Calculated properties

Compound  Case  Functional  Remark  Result
a-SiO<sub>2</sub> (normal density, bond-switching model)  reaction Si-O + H2O → Si-OH + H-O of one molecule with one Si-O bond, average of 3 typical bonds  rev-vdW-DF2 on r2SCAN+rVV10 geometries  the same calculation in r2SCAN+rVV10 missed its lab check on reaction energies; the glass is a bond-switching model; at some sites the attacked bond doesn't fully break  overall reaction energy from the free gas molecule and guest-free glass to the product (negative if downhill) 0.45 eV
bare TiN(100)  reaction [C6H6N]* + WCl5 → Cl* + [C6H6N]WCl4 at a full inhibitor layer of aniline (bound by aniline → C6H6N* + ½ H2; 4.5 per nm²), 1.78 nm² cell  r2SCAN+rVV10  not checked against measurements; the separated products may be too high  ΔE<sub>rxn</sub> (separated reactants → separated products) -0.49 eV